First-principles data

At the AM05 level, wurtzite BeSe [P6$_3$mc] shows a m$_e$* of 0.39 m0. According to PBE, β-Lu$_2$Si$_2$O$_7$ (biaxially strained by +3% in the (001) plane, cell otherwise fixed) has a m$_e$* of 0.45 m0. At the r²SCAN+D3(BJ) level, orthorhombic HgO (applied [001]–[100] shear of +2.25%) (remark: doubtful) shows a m$_e$* of 1.06 m0. According to PBE+D4, ordered Cd$_{0.75}$Zn$_{0.25}$Te$_{0.5}$Se$_{0.5}$ [Pm] has a m$_e$* of 0.06 m0. At the PBE+D3(BJ) level, ordered BiOCl$_{0.75}$Br$_{0.25}$ [Amm2] shows a m$_e$* of 0.39 m0. At the r²SCAN+rVV10 level, CoCl$_2$ [P$\bar{3}$m1] (remark: doubtful) shows a m$_e$* of 5.36 m0. According to PBEsol, HfGeO$_4$ [P$\bar{4}$m2] has a m$_e$* of 0.24 m0. At the TPSS level, ordered ScTa$_{0.5}$Nb$_{0.5}$O$_4$ [P2] (-1.2% axial strain in the [100] direction) shows a m$_e$* of 1.97 m0. At the TPSS level, ordered Ba$_{0.5}$Ca$_{0.5}$HfO$_3$ [Amm2] shows a m$_e$* of 0.68 m0. At the WC level, Ga$_2$InP$_2$As [I$\bar{4}$m2] shows a m$_e$* of 0.04 m0. At the r²SCAN level, sillimanite (Al$_2$SiO$_5$) (biaxially strained by +1.6% in the (100) plane, cell otherwise fixed) shows a m$_e$* of 0.42 m0. According to PBE, ordered Ca$_{0.5}$Sr$_{0.5}$TiO$_3$ [P4/mmm] (at a pressure of 6 GPa) has a m$_e$* of 0.55 m0. According to r²SCAN, Al$_2$YbYO$_6$ [P$\bar{3}$m1] (applied [1$\bar{1}$00]–[0001] shear of +1.2%) has a m$_e$* of 0.41 m0. At the PBEsol level, clinopyroxene MgGeO3 [C2/c] (+3.6% uniaxial strain along [001], other dimensions held) shows a m$_e$* of 0.34 m0. According to r²SCAN, Ba2LaSbO6 [R-3] (+2% biaxial strain in the (0001) plane) (remark: doubtful) has a m$_e$* of 0.69 m0. At the GLLB-SC level, TiCaO$_3$ [Pm$\bar{3}$m] (in the CaZrO$_3$ lattice) (remark: doubtful) shows a m$_e$* of 0.91 m0.